Calculated properties

1. Si27C18O45H54 model of organosilicate glass (SiCOH) with a methyl-to-silicon ratio of 2:3, reaction Si-O + HF → Si-F + H-O of one molecule with one Si-O bond, one representative site, d(Si–O) = 1.61 Å, ∠Si–O–Si = 145°, attacked Si bound to 4 O, leaving O to 2 Si: PBE0-D3(BJ) on r2SCAN+rVV10 geometries (remark: the glass is a bond-switching model) calculated gap of the cell at Γ (before the molecule comes) 7.88 eV, calculated gap of the cell at Γ (with the molecule beside it, before it reacts) 7.93 eV, calculated gap of the cell at Γ (in the product) 7.86 eV
2. hydrogenated amorphous silicon carbonitride (a-SiCN:H, 39 at.% H, Si36N22C28H54 cell), reaction Si-C + H2S → Si-SH + H-C of one molecule with one Si-C bond, one representative bond, r = 1.85 Å, attacked atom Si (neighbors H ×1, N ×1, C ×2), leaving atom C (neighbors H ×1, Si ×3, angles to the bond 106°/110°/116°): r2SCAN+rVV10 (remark: the glass is a bond-switching model) calculated gap of the cell at Γ (before the molecule comes) 4.08 eV, calculated gap of the cell at Γ (with the molecule beside it, before it reacts) 4.09 eV, calculated gap of the cell at Γ (at the transition state) 3.40 eV, calculated gap of the cell at Γ (in the product) 4.09 eV
3. organosilicate glass (SiCOH) with one methyl group to each Si (modelled as Si22C22O33H66), reaction Si-O + HF → Si-F + H-O of one molecule with one Si-O bond, at one 1.63 Å bond picked as typical, with the attacked Si bonded to 3 O and 1 C, and the leaving O to 2 Si at an angle of 148° to the bond: PBE0-D3(BJ) on r2SCAN+rVV10 geometries (remark: the glass is a bond-switching model) calculated gap of the cell at Γ (before the molecule comes) 7.66 eV, calculated gap of the cell at Γ (with the molecule beside it, before it reacts) 7.68 eV, calculated gap of the cell at Γ (in the product) 7.68 eV
4. a-Y2Si2O7, reaction Y-O + HF → Y-F + H-O of one molecule with one Y-O bond, for one 2.19 Å bond chosen as representative, with 7 O around the Y under attack and 1 Si plus 2 Y around the leaving O, at 97° and 123° to the bond: PBE0-D3(BJ) on r2SCAN+rVV10 geometries (remark: a learned potential made the glass) calculated gap of the cell at Γ (before the molecule comes) 6.63 eV
5. Si52N56H16 model of Si-rich a-SiN:H with 13% hydrogen content, reaction Si-N + HF → Si-F + H-N of one molecule with one Si-N bond, single site chosen for low TS energy: bond length 1.75 Å, attacked Si bound to 3 N and 1 Si, leaving N bound to 3 Si, Si–N–Si angles of 113° and 116° to the reacting bond: PBE0-D3(BJ) on r2SCAN+rVV10 geometries (remark: the glass is a bond-switching model; the attacked bond doesn't fully break) calculated gap of the cell at Γ (at the transition state) 4.08 eV, calculated gap of the cell at Γ (in the product) 4.08 eV
6. a-Na2Si2O5, reaction Na-O + H2O → Na-OH + H-O of one molecule with one Na-O bond, single 2.48 Å bond chosen for low ETS, 4 O around the attacked Na, 1 Si and 3 Na around the leaving O, whose other bonds make 96°, 120° and 121° with this one: PBE0-D3(BJ) on r2SCAN+rVV10 geometries (remark: a learned potential made the glass) calculated gap of the cell at Γ (before the molecule comes) 5.85 eV, calculated gap of the cell at Γ (with the molecule beside it, before it reacts) 6.12 eV, calculated gap of the cell at Γ (in the product) 6.05 eV
7. borosilicate glass with four B to 15 Si (modelled as Si30B8O72), reaction Si-O + HF → Si-F + H-O of one molecule with one Si-O bond, at one 1.63 Å bond picked for a low transition state, with the attacked Si bonded to 4 O, and the leaving O to 2 Si at an angle of 133° to the bond: PBE0-D3(BJ) on r2SCAN+rVV10 geometries (remark: the glass is a bond-switching model) calculated gap of the cell at Γ (before the molecule comes) 8.28 eV, calculated gap of the cell at Γ (with the molecule beside it, before it reacts) 8.30 eV, calculated gap of the cell at Γ (at the transition state) 8.25 eV, calculated gap of the cell at Γ (in the product) 8.17 eV
8. a-SiBCN containing 8 at.% H (Si28B24N54C8H10 cell), reaction Si-C + NH3 → Si-NH2 + H-C of one molecule with one Si-C bond, at one 1.77 Å bond picked for a low transition state and for a low product, with the attacked Si bonded to 2 N and 1 C, and the leaving C to 1 B and 2 Si at angles of 110° and 117° to the bond: PBE0-D3(BJ) on r2SCAN+rVV10 geometries (remark: the glass is a bond-switching model; this glass's gap and easiest reactions may be those of defects; the attacked bond doesn't fully break) calculated gap of the cell at Γ (at the transition state) 4.03 eV, calculated gap of the cell at Γ (in the product) 3.91 eV
9. amorphous SiO2 (OH/Si = 1/6, modeled as Si36O75H6), reaction Si-OH + HCl → Si-Cl + H2O of one molecule with one Si-OH bond, reaction at Si in 4-fold O coordination, cleaving a representative 1.62 Å bond to O that links 1 H and 1 Si at an angle of 114°: PBE0-D3(BJ) on r2SCAN+rVV10 geometries (remark: the glass is a bond-switching model; the highest of 2 saddles) calculated gap of the cell at Γ (at the transition state) 7.29 eV
10. a-Al2O3, reaction Al-O + H2S → Al-SH + H-O of one molecule with one Al-O bond, one site selected for a low-lying transition state and product, d(Al–O) = 1.88 Å, ∠Al–O–Al = 94° and 131° involving this bond, attacked Al with 5 O neighbors, leaving O with 3 Al: PBE0-D3(BJ) on r2SCAN+rVV10 geometries (remark: a learned potential made the glass; the attacked bond doesn't fully break) calculated gap of the cell at Γ (in the product) 6.03 eV
11. a-Al2SiO5, reaction Si-O + NH3 → Si-NH2 + H-O of one molecule with one Si-O bond, one typical bond, r(Si–O) = 1.66 Å, CN(attacked Si) = 4 O, CN(leaving O) = 1 Si + 2 Al, θ at O = 106°, 116° relative to the bond: PBE0-D3(BJ) on r2SCAN+rVV10 geometries (remark: a learned potential made the glass) calculated gap of the cell at Γ (before the molecule comes) 6.51 eV, calculated gap of the cell at Γ (with the molecule beside it, before it reacts) 6.53 eV
12. amorphous SiN:H containing 20 at.% hydrogen (modeled as Si44N62H26), reaction Si-N + HF → Si-F + H-N of one molecule with one Si-N bond, representative scissile bond of 1.8 Å, attacked Si center 4-fold coordinated by N, departing N 3-fold by Si, angled 113° and 140° from that bond: PBE0-D3(BJ) on r2SCAN+rVV10 geometries (remark: the glass is a bond-switching model) calculated gap of the cell at Γ (before the molecule comes) 6.19 eV, calculated gap of the cell at Γ (with the molecule beside it, before it reacts) 6.18 eV
13. amorphous HfSiO4, reaction Hf-O + H2 → Hf-H + H-O of one molecule with one Hf-O bond, at one 2.06 Å bond picked as typical, with the attacked Hf bonded to 6 O, and the leaving O to 3 Hf at angles of 111° and 115° to the bond: PBE0-D3(BJ) on r2SCAN+rVV10 geometries (remark: a learned potential made the glass) calculated gap of the cell at Γ (before the molecule comes) 6.71 eV, calculated gap of the cell at Γ (with the molecule beside it, before it reacts) 6.72 eV
14. fluorosilicate glass (SiOF) with 7 atomic percent fluorine (model composition Si36F8O68), reaction Si-F + HBr → Si-Br + HF of one molecule with one Si-F bond, one 1.58 Å bond sampled as typical, leaving F initially bonded to 1 Si, attacked Si lying 1.58 Å from its F neighbour and 1.60, 1.62 and 1.62 Å from its three O neighbours: PBE0-D3(BJ) on r2SCAN+rVV10 geometries (remark: the glass is a bond-switching model) calculated gap of the cell at Γ (before the molecule comes) 8.41 eV, calculated gap of the cell at Γ (with the molecule beside it, before it reacts) 7.18 eV, calculated gap of the cell at Γ (at the transition state) 7.37 eV, calculated gap of the cell at Γ (in the product) 7.49 eV
15. a-SiO2, reaction Si-O + H2 → Si-H + H-O of one molecule with one Si-O bond, for cleavage of one 1.62 Å bond selected for a low transition-state energy, where the attacked Si has 4 O neighbors and the departing O has 2 Si neighbors, with an Si–O–Si angle of 132°: PBE0-D3(BJ) on r2SCAN+rVV10 geometries (remark: a learned potential made the glass) calculated gap of the cell at Γ (before the molecule comes) 8.30 eV, calculated gap of the cell at Γ (with the molecule beside it, before it reacts) 8.36 eV, calculated gap of the cell at Γ (at the transition state) 7.96 eV, calculated gap of the cell at Γ (in the product) 8.20 eV
16. a-SiOCN containing 11 at.% H (Si40O40N18C10H14 cell), reaction Si-C + HF → Si-F + H-C of one molecule with one Si-C bond, at one 1.84 Å bond picked for a low transition state, with the attacked Si bonded to 2 O, 1 N and 1 C, and the leaving C to 4 Si at angles of 96°, 103° and 119° to the bond: PBE0-D3(BJ) on r2SCAN+rVV10 geometries (remark: the glass is a bond-switching model; the highest of 2 saddles; the H passes by way of another atom; a higher saddle may lie on the way) calculated gap of the cell at Γ (at the transition state) 4.95 eV
17. amorphous HfO2, reaction Hf-O + CH3OH → Hf-OCH3 + H-O of one molecule with one Hf-O bond, at one 2.17 Å bond picked as typical, with the attacked Hf bonded to 7 O, and the leaving O to 4 Hf at angles of 101°, 106° and 130° to the bond: PBE0-D3(BJ) on r2SCAN+rVV10 geometries (remark: a learned potential made the glass) calculated gap of the cell at Γ (before the molecule comes) 6.33 eV, calculated gap of the cell at Γ (with the molecule beside it, before it reacts) 6.25 eV
18. P-doped silica glass (PSG, atomic P/Si = 1/8, Si32P4O74 supercell), reaction P-O + HCl → P-Cl + H-O of one molecule with one P-O bond, one reaction site chosen for a low transition state: 1.58 Å bond, attacked P 4-fold coordinated by O, leaving O linked to 1 P and 1 Si at 137° from the bond: r2SCAN+rVV10 (remark: the glass is a bond-switching model) calculated gap of the cell at Γ (before the molecule comes) 5.94 eV, calculated gap of the cell at Γ (with the molecule beside it, before it reacts) 5.52 eV, calculated gap of the cell at Γ (in the product) 6.02 eV
19. amorphous SiO_x (x = 1.75) in a supercell of composition Si40O70, reaction Si-Si + HF → Si-F + H-Si of one molecule with one Si-Si bond, one bond selected for low TS energy, r = 2.29 Å, CN(attacked Si) = 3 O + 1 Si, CN(leaving Si) = 3 O + 1 Si, angles to the bond at the leaving atom 100°, 109° and 120°: PBE0-D3(BJ) on r2SCAN+rVV10 geometries (remark: the glass is a bond-switching model) calculated gap of the cell at Γ (before the molecule comes) 6.75 eV, calculated gap of the cell at Γ (with the molecule beside it, before it reacts) 6.72 eV, calculated gap of the cell at Γ (at the transition state) 6.69 eV, calculated gap of the cell at Γ (in the product) 6.71 eV
20. a-AlN, reaction Al-N + H2O → Al-OH + H-N of one molecule with one Al-N bond, representative scissile bond of 1.87 Å, attacked Al center 4-fold coordinated by N, departing N 3-fold by Al, angled 110° and 114° from that bond: PBE0-D3(BJ) on r2SCAN+rVV10 geometries (remark: a learned potential made the glass) calculated gap of the cell at Γ (before the molecule comes) 4.45 eV
21. a-Zr2Al2O7, reaction Al-O + NH3 → Al-NH2 + H-O of one molecule with one Al-O bond, one typical bond, r(Al–O) = 1.96 Å, CN(attacked Al) = 5 O, CN(leaving O) = 1 Al + 2 Zr, θ at O = 102°, 139° relative to the bond: PBE0-D3(BJ) on r2SCAN+rVV10 geometries (remark: a learned potential made the glass; the attacked bond doesn't fully break) calculated gap of the cell at Γ (at the transition state) 5.38 eV, calculated gap of the cell at Γ (in the product) 5.14 eV
22. borophosphosilicate glass with three B and two P to 14 Si (modelled as Si28B6P4O75), reaction B-O + H2O → B-OH + H-O of one molecule with one B-O bond, at one 1.36 Å bond picked for a low product, with the attacked B bonded to 3 O, and the leaving O to 1 B and 1 Si at an angle of 149° to the bond: PBE0-D3(BJ) on r2SCAN+rVV10 geometries (remark: the glass is a bond-switching model) calculated gap of the cell at Γ (before the molecule comes) 7.81 eV, calculated gap of the cell at Γ (with the molecule beside it, before it reacts) 7.59 eV, calculated gap of the cell at Γ (at the transition state) 7.74 eV, calculated gap of the cell at Γ (in the product) 7.79 eV
23. a-ZrO2, reaction Zr-O + NH3 → Zr-NH2 + H-O of one molecule with one Zr-O bond, attack on the Zr of an ZrO7 unit at one 2.03 Å bond chosen for a low saddle point, leaving O shared by 3 Zr at 106° and 110° to that bond: r2SCAN+rVV10 (remark: a learned potential made the glass) calculated gap of the cell at Γ (before the molecule comes) 3.95 eV, calculated gap of the cell at Γ (with the molecule beside it, before it reacts) 3.95 eV
24. a-Si2N2O, reaction Si-N + H2 → Si-H + H-N of one molecule with one Si-N bond, one site selected for a low-lying transition state and product, d(Si–N) = 1.88 Å, ∠Si–N–Si = 89° and 156° involving this bond, attacked Si with 4 N neighbors, leaving N with 3 Si: PBE0-D3(BJ) on r2SCAN+rVV10 geometries (remark: a learned potential made the glass) calculated gap of the cell at Γ (before the molecule comes) 5.38 eV, calculated gap of the cell at Γ (with the molecule beside it, before it reacts) 5.51 eV, calculated gap of the cell at Γ (at the transition state) 5.69 eV, calculated gap of the cell at Γ (in the product) 5.69 eV